Calculations on the (Mg_Zr–C_O) defect complex in monoclinic zirconium dioxide (P21/c) (charge +1, spin 1/2, on the O site with 3 Zr at a mean 2.09 Å, about C1 symmetry, nucleus: Zr with 6 O at 2.02 to 2.33 Å and 1 C at 2.36 Å, 2.36 Å from the atom with the most spin) with PBEsol on HSE06 geometries (remark: this charge is never the stable one; the isotropic part lacks core polarization) yield an axial ⁹¹Zr hyperfine coupling b (A∥ = a + 2b) of -6.78 MHz.